{"compound": "Ag2CdSiSe2S2", "space_group": "Fmm2", "method": "r2SCAN", "high-frequency relative permittivity": 6.48, "lattice contribution to the static dielectric constant": 3.20, "refractive index": 2.55, "optical anisotropy Δn": 0.091, "sub-bandgap reflectance": 0.190, "αe [Å³ per formula unit]": 29.5}
{"compound": "CaSb2F12", "space_group": "P-1", "method": "r2SCAN and r2SCAN+rVV10", "high-frequency relative permittivity": 2.06, "lattice contribution to the static dielectric constant": 2.74, "refractive index": 1.44, "optical anisotropy Δn": 0.004, "sub-bandgap reflectance": 0.032, "αe [Å³ per formula unit]": 13.3}
{"compound": "K3V5O14", "space_group": "P31m", "method": "r2SCAN", "high-frequency relative permittivity": 4.10, "lattice contribution to the static dielectric constant": 13.6, "refractive index": 2.02, "optical anisotropy Δn": 0.504, "sub-bandgap reflectance": 0.115, "αe [Å³ per formula unit]": 39.7}
{"compound": "Ba3Cu2O5", "space_group": "Immm", "method": "r2SCAN and HSE06", "high-frequency relative permittivity": 4.72, "lattice contribution to the static dielectric constant": 10.4, "refractive index": 2.17, "optical anisotropy Δn": 0.414, "sub-bandgap reflectance": 0.137, "αe [Å³ per formula unit]": 21.5}
{"compound": "Cs2MnP2O7", "space_group": "Pnma", "method": "r2SCAN+U and HSE06", "high-frequency relative permittivity": 2.43, "lattice contribution to the static dielectric constant": 3.91, "refractive index": 1.56, "optical anisotropy Δn": 0.015, "sub-bandgap reflectance": 0.048, "αe [Å³ per formula unit]": 16.9}
{"compound": "Mg3AsN", "space_group": "P4/mbm", "method": "HSE06", "high-frequency relative permittivity": 8.55, "refractive index": 2.92, "optical anisotropy Δn": 0.003, "sub-bandgap reflectance": 0.240, "αe [Å³ per formula unit]": 12.7}
{"compound": "YAs3O9", "space_group": "Cc", "method": "r2SCAN", "high-frequency relative permittivity": 2.77, "lattice contribution to the static dielectric constant": 3.87, "refractive index": 1.66, "optical anisotropy Δn": 0.034, "sub-bandgap reflectance": 0.062, "αe [Å³ per formula unit]": 18.7}
{"compound": "Ca3Ti2O7", "space_group": "Cmcm", "method": "r2SCAN", "remark": "has imaginary modes", "high-frequency relative permittivity": 4.92, "refractive index": 2.22, "optical anisotropy Δn": 0.048, "sub-bandgap reflectance": 0.143, "αe [Å³ per formula unit]": 19.3, "highest polar longitudinal optical phonon frequency [cm-1]": 828, "measured": "Ca3Ti2O7 (Cmc21): refractive index = 2.22 (at 589 nm, in the basal plane)"}
{"compound": "AgInS2", "space_group": "R-3m", "method": "HSE06", "high-frequency relative permittivity": 8.21, "refractive index": 2.87, "optical anisotropy Δn": 0.045, "sub-bandgap reflectance": 0.233, "αe [Å³ per formula unit]": 13.4, "measured": "AgInS2 (chalcopyrite, I-42d): refractive index = 2.5"}
{"compound": "angelellite (Fe4O3(AsO4)2)", "method": "r2SCAN+U and HSE06", "high-frequency relative permittivity": 4.46, "lattice contribution to the static dielectric constant": 9.51, "refractive index": 2.11, "optical anisotropy Δn": 0.162, "sub-bandgap reflectance": 0.128, "αe [Å³ per formula unit]": 24.4, "measured": "refractive index = 2.2 (angelellite, at 589 nm)"}
{"compound": "BaZrN2", "space_group": "P4/nmm", "method": "HSE06", "high-frequency relative permittivity": 6.20, "refractive index": 2.49, "optical anisotropy Δn": 0.062, "sub-bandgap reflectance": 0.182, "αe [Å³ per formula unit]": 11.1}
{"compound": "La2SF4", "space_group": "R-3m", "method": "r2SCAN", "high-frequency relative permittivity": 3.84, "lattice contribution to the static dielectric constant": 12.3, "refractive index": 1.96, "optical anisotropy Δn": 0.063, "sub-bandgap reflectance": 0.105, "αe [Å³ per formula unit]": 13.1}